According to PBEsol, BiTe (space group P-3m1) has a modulus of rigidity (G) of 23 GPa and a Young's modulus (Y) of 57 GPa.
According to r2SCAN+U, CaY6Mn5O18 (space group P1) has a mass per unit volume of 5.44 g cm⁻³ and a decomposition energy ΔE_d (compound minus competing phases) of 33 meV per atom.
At the r²SCAN level, the (211) surface of ZrNi4Cd (space group F-43m) (spin-paired calculation) shows a surface energy of 2.2 J/m^2.
At the HSE06 level, Ca8MgCd3As4Te6 (space group Pm) shows a theoretical E_g (with SOC) of 1.56 eV.
According to r²SCAN, the (32-51) surface of Cd12Zn3InNTe15 (space group R3m) has a surface energy of 0.4 J/m^2.
At the HSE06 level, Ac2TeS2 (space group P63/mmc) shows a theoretical energy gap of 3.0 eV.
According to r²SCAN, the (111) surface of K10Na8Ge16O (space group P1) (remark: perhaps lowered by a distortion) has a surface energy of 0.3 J/m^2.
At the RPBE level, the (010) surface of WMo3N4 (space group Cmc21) (slab: large) shows a hydrogen adsorption energy calculated with the RPBE functional of -0.63 eV, a nitrogen adsorption energy calculated with the RPBE functional of 0.74 eV and a RPBE adsorption energy difference E_ads(H) − E_ads(N) of -1.36 eV.
At the rev-vdW-DF2 level, CsIrAs2Se6 (space group C2/m) shows a formation enthalpy of -0.2 eV/atom.
According to r²SCAN, RuAs (space group Pm-3m) (remark: the magnetic order is undecided) has a net magnetization of 0.2 μB per atom.
At the r2SCAN+rVV10 level, orthorhombic BiB3O6 shows a mass per unit volume of 6.42 g cm⁻³, a decomposition energy ΔE_d (compound minus competing phases) of -41 meV per atom and an atomisation energy per atom of 6.23 eV/atom. In experiments on BiB3O6 (α, C2), the density is 5.033 g/cm³ (single crystal).
According to HSE06, GaAlS2 (space group C2/c) has a theoretical energy gap of 2.3 eV.